DFT results

According to r²SCAN, an interstitial Cd in OSG (SiCOH) (a quarter of bridging linkages CH2) (defect charge +2, energetically preferred site of each cell, arithmetic mean over cells) (remark: this method missed its lab check; the glass is a bond-switching model) has a distance from Cd to its nearest neighbor of 2.29 angstrom.